DFT results

Calculations on monoclinic NTaV$_{2}$ [C2/m] with DFT-r2SCAN yield an imaginary part of the dielectric constant due to interband transitions at 3 eV of 19 and an imaginary part of the dielectric constant due to interband transitions at 5 eV of 13.
Calculations on tetragonal CoNi$_{2}$Pt [I-4m2] with DFT-r2SCAN yield an imaginary part of the dielectric constant due to interband transitions at 3 eV of 13 and an imaginary part of the dielectric constant due to interband transitions at 5 eV of 5.6.
With DFT-r2SCAN, we obtain for MgGa3 [I4/mmm] an imaginary part of the dielectric constant due to interband transitions at 3 eV of 7.7 and an imaginary part of the dielectric constant due to interband transitions at 5 eV of 1.5.
With DFT-r2SCAN, we obtain for Nb3Cr3C [Fd-3m] an imaginary part of the dielectric constant due to interband transitions at 0.5 eV of 88, an imaginary part of the dielectric constant due to interband transitions at 0.75 eV of 100, an imaginary part of the dielectric constant due to interband transitions at 1 eV of 62, an imaginary part of the dielectric constant due to interband transitions at 1.25 eV of 39, an imaginary part of the dielectric constant due to interband transitions at 1.5 eV of 40 and an imaginary part of the dielectric constant due to interband transitions at 2 eV of 36.
Calculations on Pd7AgSb2 [I4/mmm] with DFT-r2SCAN yield an imaginary part of the dielectric constant due to interband transitions at 3 eV of 11 and an imaginary part of the dielectric constant due to interband transitions at 5 eV of 5.1.
With DFT-r2SCAN, we obtain for tetragonal In$_{8}$La$_{2}$Pt [P4/mmm] an imaginary part of the dielectric constant due to interband transitions at 3 eV of 9.6 and an imaginary part of the dielectric constant due to interband transitions at 5 eV of 7.1.
Calculations on CaPd3Si2 [Imma] with DFT-r2SCAN yield an imaginary part of the dielectric constant due to interband transitions at 3 eV of 7.5 and an imaginary part of the dielectric constant due to interband transitions at 5 eV of 7.2.
Calculations on Mg5Pd2 [P63/mmc] with DFT-r2SCAN yield an imaginary part of the dielectric constant due to interband transitions at 3 eV of 6.1 and an imaginary part of the dielectric constant due to interband transitions at 5 eV of 2.7.
With DFT-r2SCAN, we obtain for rhombohedral Au$_{2}$NiSc$_{4}$Zn [R-3m] an imaginary part of the dielectric constant due to interband transitions at 0.5 eV of 90, an imaginary part of the dielectric constant due to interband transitions at 0.75 eV of 30, an imaginary part of the dielectric constant due to interband transitions at 1 eV of 13, an imaginary part of the dielectric constant due to interband transitions at 1.25 eV of 7.5, an imaginary part of the dielectric constant due to interband transitions at 1.5 eV of 7.2 and an imaginary part of the dielectric constant due to interband transitions at 2 eV of 9.5.
Calculations on tetragonal Ag$_{4}$AuLi$_{4}$ [I4/mmm] with DFT-r2SCAN yield an imaginary part of the dielectric constant due to interband transitions at 3 eV of 1.8 and an imaginary part of the dielectric constant due to interband transitions at 5 eV of 3.5.
Calculations on rhombohedral Al$_{7}$La$_{3}$Pd$_{2}$ [R-3m] with DFT-r2SCAN yield an imaginary part of the dielectric constant due to interband transitions at 0.5 eV of 63, an imaginary part of the dielectric constant due to interband transitions at 0.75 eV of 42, an imaginary part of the dielectric constant due to interband transitions at 1 eV of 36, an imaginary part of the dielectric constant due to interband transitions at 1.25 eV of 28, an imaginary part of the dielectric constant due to interband transitions at 1.5 eV of 25 and an imaginary part of the dielectric constant due to interband transitions at 2 eV of 26.
With DFT-r2SCAN, we obtain for cubic CaSn$_{3}$ [Pm-3m] an imaginary part of the dielectric constant due to interband transitions at 3 eV of 6.4 and an imaginary part of the dielectric constant due to interband transitions at 5 eV of 5.2.
With DFT-r2SCAN, we obtain for hexagonal HfMg$_{3}$Zr [P6$_{3}$mc] an imaginary part of the dielectric constant due to interband transitions at 3 eV of 11 and an imaginary part of the dielectric constant due to interband transitions at 5 eV of 5.0.
Calculations on Pd5Al2Ge [Pbam] with DFT-r2SCAN yield an imaginary part of the dielectric constant due to interband transitions at 0.5 eV of 100, an imaginary part of the dielectric constant due to interband transitions at 0.75 eV of 55, an imaginary part of the dielectric constant due to interband transitions at 1 eV of 37, an imaginary part of the dielectric constant due to interband transitions at 1.25 eV of 20, an imaginary part of the dielectric constant due to interband transitions at 1.5 eV of 14 and an imaginary part of the dielectric constant due to interband transitions at 2 eV of 15.
With DFT-r2SCAN, we obtain for orthorhombic Au$_{4}$CaSn$_{5}$ [Immm] an imaginary part of the dielectric constant due to interband transitions at 3 eV of 12 and an imaginary part of the dielectric constant due to interband transitions at 5 eV of 4.6.
Calculations on Ba2InIrO6 [Fm-3m] with DFT-r2SCAN yield an imaginary part of the dielectric constant due to interband transitions at 3 eV of 3.3 and an imaginary part of the dielectric constant due to interband transitions at 5 eV of 2.5.